## orthorhombic BaF$_3$ (Pmmn, orthorhombic)
r2SCAN results
m$_e$*: 12.00 m_0

## orthorhombic BaSrBiNbO$_6$ (P222, orthorhombic)
r2SCAN results
m$_e$*: 1.10 m_0

## Fe3Te2Se (Cmm2)
r2SCAN+rVV10 results
m$_e$*: 3.90 m_0

## rhombohedral RbBi(SO$_4$)$_2$ (R$\bar{3}$, rhombohedral)
r2SCAN results
m$_e$*: 2.00 m_0

## monoclinic CsSc$_5$S$_8$ (C2/m, monoclinic)
r2SCAN results
m$_e$*: 1.30 m_0

## NaZnSbS3 (P21/m)
r2SCAN+rVV10 results
m$_e$*: 0.63 m_0

## triclinic NiV$_2$O$_4$(SeO$_3$)$_2$ (P$\bar{1}$, triclinic)
r2SCAN+U results
m$_e$*: 5.30 m_0

## orthorhombic BaGdAgS$_3$ (Cmcm, orthorhombic)
r2SCAN+rVV10 results
m$_e$*: 0.81 m_0

## monoclinic CsHg$_2$Br$_5$ (P2$_1$/m, monoclinic)
r2SCAN+rVV10 results
m$_e$*: 0.38 m_0

## trigonal Rb$_3$Pm(BO$_3$)$_2$ (P$\bar{3}$m1, trigonal)
r2SCAN results
m$_e$*: 0.55 m_0

## tetragonal Tl$_2$PdF$_4$ (I4/mmm, tetragonal)
r2SCAN results
m$_e$*: 2.90 m_0

## tetragonal AuAlTe$_2$ (P4$_2$/m, tetragonal)
r2SCAN+rVV10 results
m$_e$*: 0.88 m_0

## monoclinic TlFeVS$_3$ (P2$_1$/m, monoclinic)
r2SCAN results
m$_e$*: 4.30 m_0

## monoclinic Li$_4$CoMn$_3$O$_8$ (C2/m, monoclinic)
r2SCAN+U results
m$_e$*: 1.50 m_0

## Ni3VSb2(PO4)6 (R3)
r2SCAN+U results
m$_e$*: 4.90 m_0

## monoclinic Ce$_2$Ti$_2$SiO$_9$ (C2/m, monoclinic)
r2SCAN+U results
m$_e$*: 2.50 m_0

## orthorhombic Ca$_2$GeO$_4$ (Fddd, orthorhombic)
r2SCAN results
m$_e$*: 0.44 m_0

## CdMnSe2 (P3m1)
r2SCAN+rVV10 results
m$_e$*: 0.21 m_0

## cubic TaFeOsAl (F$\bar{4}$3m, cubic)
r2SCAN results
m$_e$*: 0.29 m_0

## triclinic C$_{15}$H$_{21}$NO$_2$ (P$\bar{1}$, triclinic)
r2SCAN+rVV10 results
m$_e$*: 9.10 m_0

## KRhH2Cl8 (P-1)
r2SCAN+rVV10 results
m$_e$*: 4.60 m_0

## Sr3CrSbO7 (I4mm)
r2SCAN+U results
m$_e$*: 0.62 m_0

## Ca3Cr2O8 (C2)
r2SCAN+U results
m$_e$*: 8.40 m_0

## tetragonal NaTl$_2$PSe$_4$ (I$\bar{4}$2m, tetragonal)
r2SCAN+rVV10 results
m$_e$*: 0.90 m_0